First-principles data

1. O-doped Σ19 (116)[1-10] symmetric tilt grain boundary in bcc Mo, one solute atom per 0.61 nm²: RPBE (remark: the same calculation in r2SCAN missed its lab check) segregation energy at the most stable site, relative to an interstitial site in bulk Mo (negative = favorable segregation) -2.53 eV